Computed values

formula; space group; method; result
HfTiZnIn; #99; r²SCAN; "shear modulus G 59.9 GPa; E 151 GPa; ν 0.26; ρ 9.13 g/cm^3; modulus of hydrostatic compression 107 GPa; universal anisotropy 0.45"
K2ZrV2O8; #147; r²SCAN; "shortest V–O bond length 1.65 Å; shortest Zr–O bond length 2.09 Å; shortest K–O bond length 2.64 Å"
Hf4MoPd3; #123; r²SCAN; "imaginary part of the dielectric constant due to interband transitions at 0.5 eV 88; imaginary part of the dielectric constant due to interband transitions at 0.75 eV 45; imaginary part of the dielectric constant due to interband transitions at 1 eV 25; imaginary part of the dielectric constant due to interband transitions at 1.25 eV 20; imaginary part of the dielectric constant due to interband transitions at 1.5 eV 18; imaginary part of the dielectric constant due to interband transitions at 2 eV 17"
C26H36B10O8; #2; r2SCAN+rVV10; "average Bader charge of C 0.18 e; average Bader charge of H -0.13 e; average Bader charge of B 0.93 e; average Bader charge of O -1.18 e"